Formula; Space group; System; Functional; Remark; Result
Nb5Ru3; P4/mmm, tetragonal; neutral niobium vacancy (V_Nb) (site 3 of 3), supercell size: 32 atoms; DFT-HSE06; -; density of states within about 0.4 eV of the Fermi energy 0.688 states/eV per atom
CaLa3Se4; Cmmm, orthorhombic; neutral native selenium interstitial (Se_i), supercell size: 32 atoms; optPBE-vdW; -; density of states within about 0.4 eV of the Fermi energy 0.489 states/eV per atom
V9W4; R-3m, rhombohedral; neutral tungsten vacancy (Vac_W) (16-fold site), supercell size: 52 atoms; r2SCAN+SOC; -; density of states within about 0.4 eV of the Fermi energy 0.907 states/eV per atom
WRh3; P6_3/mmc, hexagonal; substitutional iron on the rhodium site (Fe_Rh), 1/18 substitution; DFT-HSE06; doubtful: the cells may be in different spin or electronic states, so their differences needn't come from the stated change; density of states within about 0.4 eV of the Fermi energy 0.415 states/eV per atom
YFeC; P4_2/mmc, tetragonal; substitutional zinc on the iron site (Zn_Fe), 1/8 substitution; DFT-r2SCAN; doubtful: the cells may be in different spin or electronic states, so their differences needn't come from the stated change; "density of states within about 0.4 eV of the Fermi energy 0.476 states/eV per atom; spin polarization P close to the Fermi level -29.39 %; M_tot per cell 11.17 Bohr magnetons; maximum atom-resolved spin moment 2.366 Bohr magnetons"
Ba2MgCu3As4; P-4m2, tetragonal; neutral arsenic antisite on the copper site (As_Cu) (4-fold site), supercell size: 30 atoms; DFT-r2SCAN; -; density of states within about 0.4 eV of the Fermi energy 0.234 states/eV per atom
Ir2Pt2Ni3; C2/m, monoclinic; -; DFT-r2SCAN; -; "density of states within about 0.4 eV of the Fermi energy 1.033 states/eV per atom; spin polarization P close to the Fermi level -24.74 %; maximum atom-resolved spin moment 1.048 Bohr magnetons"
TaPd2; Immm, orthorhombic; -; vdW-DF2; -; density of states within about 0.4 eV of the Fermi energy 0.655 states/eV per atom
Nb5SnGe2; Fmmm, orthorhombic; neutral germanium vacancy (V_Ge) (site 1 of 2), supercell size: 32 atoms; DFT-r2SCAN; -; density of states within about 0.4 eV of the Fermi energy 0.437 states/eV per atom
Ba2Rh3PdSb4; C222; Ge substituting for Sb (site 2 of 3), 1 in 12; HSE12s; -; density of states within about 0.4 eV of the Fermi energy 0.458 states/eV per atom
PtCu3Al3; R3m, rhombohedral; -; r2SCAN+SOC; -; density of states within about 0.4 eV of the Fermi energy 0.325 states/eV per atom
Mo2As2P; Imm2, orthorhombic; -; OFR2; -; density of states within about 0.4 eV of the Fermi energy 0.267 states/eV per atom
WSe6ICl6; P-1, triclinic; neutral selenium vacancy (V_Se) (site 3 of 3), supercell size: 28 atoms; r2SCAN+D3(BJ); -; density of states within about 0.4 eV of the Fermi energy 0.576 states/eV per atom
Mg4Ag3Ge; R-3m, rhombohedral; neutral magnesium vacancy (V_Mg) (14-fold site), supercell size: 32 atoms; HISS; -; density of states within about 0.4 eV of the Fermi energy 0.235 states/eV per atom
CoCrP2; Pmc21; neutral Co-on-P antisite (next to 2 Co, 4 Cr and 2 P), 32-atom cell; DFT-r2SCAN; -; "density of states within about 0.4 eV of the Fermi energy 0.453 states/eV per atom; spin polarization P close to the Fermi level -21.30 %; M_tot per cell 14.61 Bohr magnetons; maximum atom-resolved spin moment 1.926 Bohr magnetons"
TiAl2; Cmmm, orthorhombic; substitutional sodium on the titanium site (Na_Ti), 1/12 substitution; DFT-r2SCAN; -; density of states within about 0.4 eV of the Fermi energy 0.460 states/eV per atom